DFT results

When La_Zr-Cl_O in baddeleyite (ZrO₂) (charge state -1, total spin 1/2, O site with CN = 3 (avg. O–Zr 2.09 Å), point group ≈ C1) is calculated with r2SCAN on HSE06 geometries, the integrated spin density summed over all Cl sites is 0.01 electrons, the integrated spin density summed over all La sites is 0.00 electrons, the integrated spin density summed over all O sites is 0.28 electrons and the integrated spin density summed over all Zr sites is 0.70 electrons.